| Crystal | Symmetry | Case | Functional | Atomic volume [Å³ per atom] |
|---|---|---|---|---|
| InGaNAs | Pm | +0.5% uniaxial strain along [010] | PET-OMat-S (machine-learned potential) | 19 |